According to PBEsol on HSE06 geometries, the vacancy–Be complex (Vac_Ga–Be_Ga) in beta-Ga2O3 (space group C2/m, No. 12) (charge -1, spin 1/2, on the Ga site with 4 O at a mean 1.84 Å and the Ga site with 6 O at a mean 2.00 Å, about C1 symmetry, nucleus: O with 1 O at 1.30 Å and 1 Ga at 1.97 Å, 1.3 Å from the atom with the most spin) (remark: this charge is never the stable one; the ground state is unsure) has a ¹⁷O isotropic hyperfine coupling constant of -19.8 MHz, a uniaxial hyperfine constant b of the oxygen-17 nucleus (A∥ = a + 2b) of -72.9 MHz, an eQV_zz/h at the ¹⁷O nucleus of -12.9 MHz and a net unpaired spin inside the atomic Voronoi polyhedron of 0.427 electrons. According to r2SCAN on HSE06 geometries, the Ti–N complex (Ti_Hf–N_O) in monoclinic HfO2 (charge 0, spin 1/2, on the O site with 3 Hf at a mean 2.08 Å, about C1 symmetry, nucleus: O with 3 Hf at 2.02 to 2.16 Å, 2.81 Å from the atom with the most spin) (remark: this charge is never the stable one; in a test radical the isotropic part was over 25% off the all-electron value) has a ¹⁷O isotropic hyperfine coupling constant of -11.0 MHz and a uniaxial hyperfine constant b of the oxygen-17 nucleus (A∥ = a + 2b) of -5.37 MHz. According to DD-PBE0 on HSE06 geometries, a Tc dopant on a Si site in α-quartz SiO2 (space group P3221, No. 154) (charge 0, spin 1/2, about C2 symmetry, nucleus: O with 1 Si at 1.62 Å and 1 Tc at 1.86 Å, 1.86 Å from the atom with the most spin, mean of 2 alike) (remark: the ground state is unsure) has a ¹⁷O isotropic hyperfine coupling constant of -5.35 MHz, a uniaxial hyperfine constant b of the oxygen-17 nucleus (A∥ = a + 2b) of -10.4 MHz, an eQV_zz/h at the ¹⁷O nucleus of -5.15 MHz and a net unpaired spin inside the atomic Voronoi polyhedron of 0.049 electrons. According to PBEsol on HSE06 geometries, the Y–Cl complex (Y_Al–Cl_O) in α-Al2O3 (charge 0, spin 1/2, about C1 symmetry, nucleus: O with 3 Al at 1.80 to 1.91 Å and 1 Y at 2.16 Å, 2.16 Å from the atom with the most spin) (remark: this charge is never the stable one) has a ¹⁷O isotropic hyperfine coupling constant of -3.14 MHz, a uniaxial hyperfine constant b of the oxygen-17 nucleus (A∥ = a + 2b) of -2.30 MHz and a net unpaired spin inside the atomic Voronoi polyhedron of 0.029 electrons. At the DD-PBE0 on HSE06 geometries level, the Y–B complex (Y_Hf–B_Si) in zircon-type HfSiO4 (charge -1, spin 1/2, about Cs symmetry, nucleus: O with 1 B at 1.49 Å and 2 Hf at 2.21 to 2.45 Å, 2.04 Å from the atom with the most spin) shows a ¹⁷O isotropic hyperfine coupling constant of -64.1 MHz, a uniaxial hyperfine constant b of the oxygen-17 nucleus (A∥ = a + 2b) of -77.8 MHz and a net unpaired spin inside the atomic Voronoi polyhedron of 0.479 electrons. At the HSE06 level, the O–Ge complex (O_N–Ge_Al) in AlN (charge +1, spin 1/2, about Cs symmetry, nucleus: O with 3 Al at 1.83 to 1.84 Å, part of the defect, 2.48 Å from the atom with the most spin) (remark: this charge is never the stable one) shows a ¹⁷O isotropic hyperfine coupling constant of -153 MHz, a uniaxial hyperfine constant b of the oxygen-17 nucleus (A∥ = a + 2b) of -23.2 MHz, an eQV_zz/h at the ¹⁷O nucleus of 2.52 MHz, a quadrupole asymmetry parameter of 0.04, a net unpaired spin inside the atomic Voronoi polyhedron of 0.165 electrons and a s-orbital spin population in the atom's PAW sphere of 0.017 electrons. At the HSE06 level, an Ag dopant on a Ti site in tetragonal SrTiO3 (charge -2, spin 1/2, about Ci symmetry, nucleus: O with 1 Ti at 1.80 Å, 1 Ag at 2.15 Å and 3 Sr at 2.53 to 2.98 Å, 2.15 Å from the atom with the most spin, mean of 2 alike) (remark: some of the distortion may be the host's own) shows a ¹⁷O isotropic hyperfine coupling constant of -44.7 MHz, a uniaxial hyperfine constant b of the oxygen-17 nucleus (A∥ = a + 2b) of -11.0 MHz, an eQV_zz/h at the ¹⁷O nucleus of -1.87 MHz, a quadrupole asymmetry parameter of 0.17, a net unpaired spin inside the atomic Voronoi polyhedron of 0.063 electrons and a s-orbital spin population in the atom's PAW sphere of 0.006 electrons. According to DD-PBE0 on HSE06 geometries, a Cr dopant on a Ti site in rutile TiO2 (charge 0, spin 1, about C2 symmetry, nucleus: O with 2 Ti at 1.90 to 1.91 Å and 1 Cr at 2.08 Å, 2.08 Å from the atom with the most spin) has a ¹⁷O isotropic hyperfine coupling constant of 1.60 MHz, a uniaxial hyperfine constant b of the oxygen-17 nucleus (A∥ = a + 2b) of 0.59 MHz, an eQV_zz/h at the ¹⁷O nucleus of -2.25 MHz and a net unpaired spin inside the atomic Voronoi polyhedron of -0.004 electrons. At the HSE06 level, Sc on Hf's site in HfZrO4 (space group Pc) (polar orthorhombic phase, Hf and Zr in alternate (001) planes, charge 0, spin 1/2, about C1 symmetry, nucleus: O with 1 Sc at 2.16 Å, 1 Hf at 2.25 Å and 1 Zr at 2.27 Å, with the most spin) (remark: a lower, rearranged state exists) shows a ¹⁷O isotropic hyperfine coupling constant of -46.9 MHz, a uniaxial hyperfine constant b of the oxygen-17 nucleus (A∥ = a + 2b) of -123 MHz, an eQV_zz/h at the ¹⁷O nucleus of -14.0 MHz, a quadrupole asymmetry parameter of 0.05, a net unpaired spin inside the atomic Voronoi polyhedron of 0.821 electrons and a s-orbital spin population in the atom's PAW sphere of 0.012 electrons. According to HSE06, the Y–Nb complex (Y_Zr–Nb_Zr) in baddeleyite (ZrO2) (charge +1, spin 1/2, about C1 symmetry, nucleus: O with 1 Nb at 1.89 Å, 1 Zr at 2.23 Å and 1 Y at 2.24 Å, 2.86 Å from the atom with the most spin) has a ¹⁷O isotropic hyperfine coupling constant of -4.80 MHz, a uniaxial hyperfine constant b of the oxygen-17 nucleus (A∥ = a + 2b) of -4.22 MHz, an eQV_zz/h at the ¹⁷O nucleus of -0.79 MHz, a quadrupole asymmetry parameter of 0.88, a net unpaired spin inside the atomic Voronoi polyhedron of 0.023 electrons and a s-orbital spin population in the atom's PAW sphere of 0.001 electrons. According to PBEsol on HSE06 geometries, the vacancy–Al complex (Vac_Mg–Al_Mg) in MgO (charge 0, spin 1/2, about Cs symmetry, nucleus: O with 5 Mg at 2.14 to 2.22 Å, with the most spin) (remark: HSE06, which gave the structure, may spread the hole too far; its structure isn't quite that of the measured centre) has a ¹⁷O isotropic hyperfine coupling constant of -22.5 MHz, a uniaxial hyperfine constant b of the oxygen-17 nucleus (A∥ = a + 2b) of -68.7 MHz, an eQV_zz/h at the ¹⁷O nucleus of -7.98 MHz and a net unpaired spin inside the atomic Voronoi polyhedron of 0.470 electrons. According to DD-PBE0 on HSE06 geometries, the Ga–Cu complex (Ga_Zn–Cu_Zn) in ZnO (charge +1, spin 1/2, about C1 symmetry, nucleus: O with 1 Cu at 1.92 Å and 3 Zn at 1.95 to 2.00 Å, 1.92 Å from the atom with the most spin) has a ¹⁷O isotropic hyperfine coupling constant of -13.4 MHz, a uniaxial hyperfine constant b of the oxygen-17 nucleus (A∥ = a + 2b) of -9.94 MHz, an eQV_zz/h at the ¹⁷O nucleus of -0.83 MHz and a net unpaired spin inside the atomic Voronoi polyhedron of 0.053 electrons. At the HSE06 level, a Zr vacancy defect in zircon (ZrSiO4) (charge -1, spin 1/2, about C1 symmetry, nucleus: O with 1 Si at 1.70 Å and 1 Zr at 2.38 Å, with the most spin) (remark: this charge is never the stable one; the state is in doubt) shows a ¹⁷O isotropic hyperfine coupling constant of -40.4 MHz, a uniaxial hyperfine constant b of the oxygen-17 nucleus (A∥ = a + 2b) of -131 MHz, an eQV_zz/h at the ¹⁷O nucleus of -14.8 MHz, a quadrupole asymmetry parameter of 0.36, a net unpaired spin inside the atomic Voronoi polyhedron of 0.888 electrons and a s-orbital spin population in the atom's PAW sphere of 0.011 electrons. At the HSE06 level, the H–Ge complex (H_i–Ge_Y) in cubic Y2O3 (charge +1, spin 1/2, on the Y site with 6 O at a mean 2.28 Å, about C1 symmetry, nucleus: O with 1 Ge at 1.82 Å and 3 Y at 2.32 to 2.47 Å, 1.82 Å from the atom with the most spin) (remark: this charge is never the stable one) shows a ¹⁷O isotropic hyperfine coupling constant of -41.6 MHz, a uniaxial hyperfine constant b of the oxygen-17 nucleus (A∥ = a + 2b) of -13.9 MHz, an eQV_zz/h at the ¹⁷O nucleus of -4.81 MHz, a quadrupole asymmetry parameter of 0.32, a net unpaired spin inside the atomic Voronoi polyhedron of 0.081 electrons and a s-orbital spin population in the atom's PAW sphere of 0.005 electrons. At the HSE06 level, the Sr–Si complex (Sr_La–Si_La) in A-La2O3 (charge +1, spin 1/2, about C1 symmetry, nucleus: O with 5 La at 2.61 to 2.81 Å and 3 O at 2.80 to 2.98 Å, with the most spin) (remark: a lower, rearranged state exists) shows a ¹⁷O isotropic hyperfine coupling constant of -43.7 MHz, a uniaxial hyperfine constant b of the oxygen-17 nucleus (A∥ = a + 2b) of -126 MHz, an eQV_zz/h at the ¹⁷O nucleus of -15.5 MHz, a quadrupole asymmetry parameter of 0.01, a net unpaired spin inside the atomic Voronoi polyhedron of 0.875 electrons and a s-orbital spin population in the atom's PAW sphere of 0.012 electrons. At the HSE06 level, an Os dopant on an In site in bixbyite In2O3 (space group Ia-3, No. 206) (charge +1, spin 1, on the In site with 6 O at a mean 2.18 Å, about Ci symmetry, nucleus: O with 1 Os at 2.05 Å and 3 In at 2.19 to 2.26 Å, 2.05 Å from the atom with the most spin, mean of 2 alike) shows a ¹⁷O isotropic hyperfine coupling constant of 0.34 MHz, a uniaxial hyperfine constant b of the oxygen-17 nucleus (A∥ = a + 2b) of -2.56 MHz, an eQV_zz/h at the ¹⁷O nucleus of -3.25 MHz, a quadrupole asymmetry parameter of 0.26, a net unpaired spin inside the atomic Voronoi polyhedron of 0.034 electrons and a p-orbital spin population in the atom's PAW sphere of 0.010 electrons. According to HSE06, Al on Si's site next to O on N's site in Si2N2O (space group Cmc21) (charge -1, spin 1/2, about C1 symmetry, nucleus: O with 2 Si at 1.62 to 1.63 Å, 1.62 Å from the atom with the most spin) (remark: this charge is never the stable one) has a ¹⁷O isotropic hyperfine coupling constant of -39.4 MHz, a uniaxial hyperfine constant b of the oxygen-17 nucleus (A∥ = a + 2b) of -14.2 MHz, an eQV_zz/h at the ¹⁷O nucleus of -4.54 MHz, a quadrupole asymmetry parameter of 0.55, a net unpaired spin inside the atomic Voronoi polyhedron of 0.087 electrons and a s-orbital spin population in the atom's PAW sphere of 0.005 electrons. According to DD-PBE0 on HSE06 geometries, Be on C's site next to O on C's site in C (space group Fd-3m) (charge -1, spin 1/2, about Cs symmetry, nucleus: O with 2 C at 1.45 Å and 1 Be at 1.62 Å, part of the defect, 2.07 Å from the atom with the most spin) has a ¹⁷O isotropic hyperfine coupling constant of -175 MHz, a uniaxial hyperfine constant b of the oxygen-17 nucleus (A∥ = a + 2b) of -14.5 MHz and a net unpaired spin inside the atomic Voronoi polyhedron of 0.097 electrons. According to DD-PBE0 on HSE06 geometries, the vacancy–Hf complex (Vac_O–Hf_Ge) in α-quartz GeO2 (space group P3121, No. 152) (charge +1, spin 1/2, about C1 symmetry, nucleus: O with 2 Ge at 1.74 Å, 4.43 Å from the atom with the most spin) (remark: this charge is never the stable one) has a ¹⁷O isotropic hyperfine coupling constant of -7.04 MHz, a uniaxial hyperfine constant b of the oxygen-17 nucleus (A∥ = a + 2b) of -0.95 MHz, an eQV_zz/h at the ¹⁷O nucleus of -7.63 MHz and a net unpaired spin inside the atomic Voronoi polyhedron of 0.005 electrons.